Calculated properties

According to r²SCAN+rVV10, trichloro(cyclopentadienyl)hafnium adsorbed on a full inhibitor layer of aniline (bound by aniline → C6H6N* + ½ H2; 1.9 per nm²) on pristine Ru(0001) (supercell area of 1.57 nm²) (remark: not checked against measurements) has a molecular adsorption energy (negative if bound) of -2.57 eV.

According to r²SCAN molecular dynamics, the Ge recoil in germanium in Fd-3m ([-1 -0.52 -0.09] recoil in a 144-atom cell at 0 K, 4-fold Ge coordination, launched 43° from the vector to a bonded neighbour, initial line of flight passing 1.2 Å from the Ge atom 3.8 Å ahead) has a farthest excursion of the struck atom (after a recoil of 6.91 eV) of 1.99 Å, a farthest excursion of the struck atom (after a recoil of 8.29 eV) of 2.36 Å, a farthest excursion of the struck atom (after a recoil of 9.95 eV) of 2.69 Å, a farthest excursion of the struck atom (after a recoil of 11.9 eV) of 2.96 Å, a farthest excursion of the struck atom (after a recoil of 14.3 eV) of 3.20 Å and a farthest excursion of the struck atom (after a recoil of 15.7 eV) of 3.31 Å.